With DFT (r2SCAN), we obtain for ZrNbFe (Amm2) a log moment slope with log volume of 1.96 and a hydrostatic bulk modulus of 131 GPa. Calculations on V6CrPt (Amm2) with DFT (r2SCAN) yield a log moment slope with log volume of 10.9 and a hydrostatic bulk modulus of 178 GPa. With DFT (r2SCAN), we obtain for Cr2Pt9Zn (P4/mmm) a log moment slope with log volume of 0.75 and a hydrostatic bulk modulus of 236 GPa. Calculations on Sr2Fe4GeP3 (Amm2) with DFT (r2SCAN) yield a log moment slope with log volume of 0.95 and a hydrostatic bulk modulus of 60.7 GPa. Calculations on Ti3VAl2 (P-3m1) with DFT (r2SCAN) yield a log moment slope with log volume of 2.88 and a hydrostatic bulk modulus of 116 GPa. With DFT (r2SCAN), we obtain for MnCuAuZn (F-43m) a log moment slope with log volume of 0.40 and a hydrostatic bulk modulus of 122 GPa. Calculations on Y2ZrCo2 (Immm) with DFT (r2SCAN) yield a log moment slope with log volume of 4.60 and a hydrostatic bulk modulus of 73.1 GPa. Calculations on CrMnP (P-62m) with DFT (r2SCAN) yield a log moment slope with log volume of 1.08 and a hydrostatic bulk modulus of 77.7 GPa. With DFT (r2SCAN), we obtain for Ag5Cu2F12 (C2/m) a log moment slope with log volume of -0.39 and a hydrostatic bulk modulus of 62.3 GPa. Calculations on CaY3In2 (Pmma) with DFT (r2SCAN) yield a log moment slope with log volume of 0.52 and a hydrostatic bulk modulus of 50.6 GPa. Calculations on BaCa2La (P4/mmm) with DFT (r2SCAN) yield a log moment slope with log volume of 0.99 and a hydrostatic bulk modulus of 15.7 GPa. Calculations on HfNi12Al3 (P4/mmm) with DFT (r2SCAN) yield a log moment slope with log volume of 1.05 and a hydrostatic bulk modulus of 201 GPa. With DFT (r2SCAN), we obtain for VCr3Ir4 (I4/mmm) a log moment slope with log volume of 1.64 and a hydrostatic bulk modulus of 237 GPa. With DFT (r2SCAN), we obtain for Sr4LaMg5 (P4/mmm) a log moment slope with log volume of 2.04 and a hydrostatic bulk modulus of 22.3 GPa. With DFT (r2SCAN), we obtain for Co2ZrIn (Fm-3m) a log moment slope with log volume of 1.33 and a hydrostatic bulk modulus of 135 GPa. With DFT (r2SCAN), we obtain for Ti3Zn2N (P4132) a log moment slope with log volume of 2.35 and a hydrostatic bulk modulus of 156 GPa. With DFT (r2SCAN), we obtain for Ni2ZrGe (P63/mmc) a log moment slope with log volume of 4.22 and a hydrostatic bulk modulus of 175 GPa. With DFT (r2SCAN), we obtain for Pd2AuF8 (C2/m) a log moment slope with log volume of -0.28 and a hydrostatic bulk modulus of 37.5 GPa. Calculations on La2Y4Ge3O2 (I4/mmm) with DFT (r2SCAN) yield a log moment slope with log volume of 1.20 and a hydrostatic bulk modulus of 81.9 GPa. With DFT (r2SCAN), we obtain for NdMn12 (I-4m2) (remark: 4f moments left out) a log moment slope with log volume of 0.67 and a hydrostatic bulk modulus of 64.5 GPa. With r2SCAN+U, we obtain for Mn6O11F (C2) a log moment slope with log volume of 0.54 and a hydrostatic bulk modulus of 216 GPa. Calculations on MnNiAs6 (C2/m) with DFT (r2SCAN) yield a log moment slope with log volume of 3.85 and a hydrostatic bulk modulus of 59.0 GPa. Calculations on Ti4NbIr (C2/m) with DFT (r2SCAN) yield a log moment slope with log volume of 4.82 and a hydrostatic bulk modulus of 156 GPa. Calculations on CrIr2Pd (R-3m) with DFT (r2SCAN) yield a log moment slope with log volume of 1.66 and a hydrostatic bulk modulus of 252 GPa.